DFT (r2SCAN) predicts that double perovskite Sr₂GdRuO₆ has an elastic stiffness C44 of 65.5 GPa, an elastic stiffness C55 of 56.3 GPa, an elastic stiffness C66 of 89.5 GPa, an elastic stiffness C15 of -3.6 GPa, an elastic stiffness C25 of 4.3 GPa and an elastic stiffness C35 of -3.7 GPa.
DFT (r2SCAN) predicts that CuGa₂AsSe₂ (Cmc2₁, No. 36) has an average volume per atom of 22.5 Å^3/atom.
DFT (r2SCAN) gives RhGa₂Al (Cmcm, No. 63) a Rh 4d partial density of states at the Fermi level per eV per Rh atom of 0.37, a Ga 4s partial density of states at the Fermi level per eV per Ga atom of 0.034, a Ga 4p partial density of states at the Fermi level per eV per Ga atom of 0.18 and an Al 3p partial density of states at the Fermi level per eV per Al atom of 0.14.
DFT (r2SCAN) predicts that Pd₃B (P6₃22, No. 182) has an imaginary dielectric function ε2 (interband only) at 0.5 eV of 54, an imaginary dielectric function ε2 (interband only) at 0.75 eV of 36, an imaginary dielectric function ε2 (interband only) at 1 eV of 27, an imaginary dielectric function ε2 (interband only) at 1.25 eV of 29, an imaginary dielectric function ε2 (interband only) at 1.5 eV of 22 and an imaginary dielectric function ε2 (interband only) at 2 eV of 16.
DFT (r2SCAN) predicts that Ba₂AuScO₆ (Fm-3m, No. 225) has a modulus of rigidity (G) of 89.4 GPa, a Young's modulus E of 224 GPa, a lateral contraction ratio ν of 0.25, a calculated density of 7.41 g/cm^3, a bulk modulus B of 151 GPa and a universal anisotropic index of 0.01.
r2SCAN+U predicts that AgCoTeO₆ (Cc, No. 9) has an energy offset ΔE to the next same-spin valence band of 0.37 eV.
r2SCAN+rVV10 gives Y₄AlAt₅ (C2/m, No. 12) a resistivity–mean free path product along the worst axis of 305 ×10⁻¹⁶ Ω m².
DFT (r2SCAN) gives PdZrF6 (P-31c) a mean Bader charge on palladium atoms of 1.41 e, a mean Bader charge on zirconium atoms of 2.89 e and a mean Bader charge on fluorine atoms of -0.72 e.
DFT (r2SCAN) predicts that ZrNi₄Ga₂Al (R-3m, No. 166) has a first-neighbor distance r(Ni–Al) of 2.33 Å, a first-neighbor distance r(Ni–Ga) of 2.38 Å and a first-neighbor distance r(Zr–Ni) of 2.73 Å.
r2SCAN+rVV10 predicts that La₄GeTeS₂ (P2/m, No. 10) has a resistivity–mean free path product along the worst axis of 32.3 ×10⁻¹⁶ Ω m².
DFT (r2SCAN) predicts that CaTeF₆ (Fm-3m, No. 225) has a B/G of 2.66, a speed of longitudinal sound waves of 5.44 km s⁻¹, a shear wave velocity of 2.72 km s⁻¹, a mean sound velocity vm of 3.06 km s⁻¹, a TD of 333 K and a minimum phonon thermal conductivity of 0.81 W m⁻¹ K⁻¹.
DFT (r2SCAN) gives La7PN5 (Cmcm) a resistivity–mean free path product along the worst axis of 130 ×10⁻¹⁶ Ω m².
DFT (r2SCAN) predicts that YPtSn3 (I4mm) has a ΔEf of -0.44 eV per atom.
r2SCAN+SOC predicts that V₃Te₄ (C2/m, No. 12) has a magnetic anisotropy constant K of 0.86 MJ/m³, a MCA energy of 0.31 meV per magnetic atom, a μ₀H_K of 4.5 T, a magnetic hardness parameter √(K/(μ₀M_s²)) of 2.18, a theoretical (BH)_max of 45 kJ/m³ and a spin-only magnetisation of 0.48 T.
DFT (r2SCAN) gives RhPd2Pt6 (C2/m) an imaginary dielectric function ε2 (interband only) at 0.5 eV of 156, an imaginary dielectric function ε2 (interband only) at 0.75 eV of 68, an imaginary dielectric function ε2 (interband only) at 1 eV of 42, an imaginary dielectric function ε2 (interband only) at 1.25 eV of 30, an imaginary dielectric function ε2 (interband only) at 1.5 eV of 24 and an imaginary dielectric function ε2 (interband only) at 2 eV of 16.
hybrid DFT (HSE06) gives MnCr₂Se₂S₂ (F-43m, No. 216) a theoretical direct gap Eg^dir of 2.03 eV.